Computed values

formula  symmetry  system  functional  surface energy [J/m²]
CuAl3PN5(10-2)  #4  -  r2SCAN  1.91
CuGa15As15I  Cm  (100) surface  r2SCAN  0.51
TlCd2O2(BO3)  #55  (201) slab  r2SCAN  0.68
Ba15AgW7ReO40  Cm  (001) surface  r2SCAN  0.48